With HSE06, we obtain for Al replacing La neighboring an O monovacancy (Al_La–V_O) in hexagonal La2O3 [P-3m1, no. 164] (charge +1, spin 1/2, on the O site with 6 La at a mean 2.73 Å, about Cs symmetry, nucleus: La with 6 O at 2.34 to 2.70 Å, with the most spin) (remark: the isotropic part lacks core polarization) a smallest-magnitude principal value of the ¹³⁹La hyperfine tensor of 202 MHz, an intermediate-magnitude principal value of the ¹³⁹La hyperfine tensor of 203 MHz and an eigenvalue of the ¹³⁹La hyperfine interaction tensor with the largest absolute value of 293 MHz.
With HSE06, we obtain for La replacing Hf neighboring La replacing Zr (La_Hf–La_Zr) in HfZrO4 [Pc, no. 7] (polar orthorhombic phase, Hf and Zr in alternate (001) planes, charge -1, spin 1/2, about C1 symmetry, nucleus: La with 8 O at 2.21 to 3.02 Å, part of the defect, 4.71 Å from the atom with the most spin) (remark: this charge is never the stable one; the defect's images may have set the spin's place; the isotropic part lacks core polarization) a smallest-magnitude principal value of the ¹³⁹La hyperfine tensor of 13.7 MHz, an intermediate-magnitude principal value of the ¹³⁹La hyperfine tensor of 13.8 MHz and an eigenvalue of the ¹³⁹La hyperfine interaction tensor with the largest absolute value of 58.9 MHz.